First-principles data

compound & theory & remark & d$_{NN}$(O–Mo), q = +1 [Å] & O Bader charge, charge state +1 [e] & d$_{NN}$(O–Mo), q = 0 [Å] & O Bader charge, charge state 0 [e] & N_↑ − N_↓ (q = -1) [Bohr magnetons] & d$_{NN}$(O–Mo), q = -1 [Å] \\
\hline
vacancy of Mo beside O on S's site in free-standing monolayer 2H-MoS2 & HSE06 & such sites, shapes and spins missed their lab check & 1.89 & -1.00 & 1.88 & -0.99 & 1 & 1.91 \\